vacant O site near the boundary between non-crystalline SiO2 and non-crystalline InGaZnO4, distance to interface 2 = 5.6 Å, in a-SiO2, Si coordination number 2 | hybrid DFT (HSE06) (remark: one site in one model; not converged with the cell's size; this method missed its lab check) | (+2/0) charge transition level above the VBM of amorphous InGaZnO4: 2.31 eV | trap depth below the conduction band of amorphous InGaZnO4, +2/0 transition: 0.31 eV | (+2/0) charge transition level above the VBM of amorphous SiO2: 3.09 eV | trap depth below the conduction band of amorphous SiO2, +2/0 transition: 4.38 eV
O-deficient site (V_O) with added N close to the a-Al2O3/a-InGaZnO4 interface, 2.0 angstroms inside the Al2O3 (amorphous) from interface 1 | hybrid DFT (HSE06) (remark: one site in one model; a metastable level; includes a wider rearrangement of the stack; this method missed its lab check) | (0/-1) charge transition level above the VBM of amorphous InGaZnO4: 1.31 eV